Calculated properties

Task: estimate the r²SCAN+D3(BJ)-ATM result for SrCa3Sn2O8 in Pm.
Answer: formation enthalpy -2.7 eV per atom

Q: What does HSE06 give for ZnPdLaGe2 in I-4m2 (-2% (110) biaxial strain)?
A: The density of electronic states g(E) within roughly 0.2 eV on either side of the Fermi level is 0.191 states/eV per atom, the strain-induced change in total energy is 8.608 meV/atom and the mean in-plane stress σ∥ (positive = tensile) is -3.547 GPa.

Q: What does r²SCAN+D3(BJ) give for YFCl2 in P63/mmc (remark: without LO-TO splitting)?
A: The top zone-centre optical mode is 398 cm-1.

Q: What does PBEsol on HSE06 bands with spin–orbit coupling give for ordered AlP0.5As0.5 in R3m?
A: The direction-averaged μe at room temperature is 482.1 cm²/Vs, the μe,ab (300 K) is 484.6 cm²/Vs, the μe,∥c (300 K) is 477.0 cm²/Vs, the hole mobility at room temperature averaged over x, y and z is 237.0 cm²/Vs, the basal-plane hole mobility at room temperature is 321.9 cm²/Vs and the mobility of holes in the c direction at room temperature is 67.19 cm²/Vs.

Task: estimate the PBEsol result for AlFeReCr in Pmmm (remark: doubtful: the cell and its end members may not have kept one structure).
Answer: energy of mixing ΔE_mix (reference states: Cr2FeAl and Re2FeAl, both in space group Pmmm) -5.401 meV/atom

Task: estimate the HSE06+BSE result for ordered Sc0.5Ga0.5N in Pmc21.
Answer: RI at 589 nm (incl. excitons) 2.543

Q: What does MACE-MPA-0 (machine-learned potential) give for Au2BaP4 in I4/mmm?
A: The second-order elastic constant C44 is 9.59 GPa and the polycrystalline Poisson's ratio ν (Hill average) is 0.424.

Q: What does r²SCAN give for Zn4HfAg in P6/mmm?
A: The formation enthalpy is -0.1 eV per atom.

Task: estimate the HSE06 result for Na2BaSnCl6 in R3 (on the lattice of Na2SrSnCl6).
Answer: calculated band gap 4.7 eV

Q: What does AM05 give for Ga2Zn2Ca2Sr in R-3m (remark: doubtful: it includes the strain energy of another functional's geometry)?
A: The formation enthalpy is -0.3 eV per atom.

Q: What does optPBE-vdW give for Cu2Cs2Cl2IBr in Amm2 (+4.5% uniaxial strain parallel to [001])?
A: The strain-induced change in total energy is 2.814 meV/atom and the uniaxial stress (tension positive) is 0.648 GPa.

Task: estimate the LDA result for Hg2CuTi-type CoTi2Ge.
Answer: density of electronic states g(E) within roughly 0.2 eV on either side of the Fermi level 0.665 states/eV per atom, ⟨vF⟩ 1.448 10⁵ m/s, near-EF spin polarization 29.30 % and highest spin magnetic moment among all atomic sites 1.642 μB